Calculated properties

methylated amorphous SiO2 (a model of SiOCH), with 2.8 Si-CH3 and 1.4 OH per nm², reaction O-H* + Ru(dmpd)2 → O-Ru(dmpd)* + Hdmpd (Ru(dmpd)2 = bis(2,4-dimethylpentadienyl)ruthenium) at a full inhibitor layer of (dimethylamino)trimethylsilane (bound by SiMe3(NMe2) + H* → SiC3H9* + C2H7N; 0.7 per nm²), 1.45 nm² cell; r2SCAN+rVV10 (remark: one patch of a glass that a learned potential made; the slab may have a lower form); Bader charge of the reacting O atom at the transition state -1.45 e; Bader charge of the reacting H atom at the transition state 0.43 e; Bader charge of the reacting Ru atom at the transition state 0.81 e; Bader charge of the reacting C atom at the transition state -0.17 e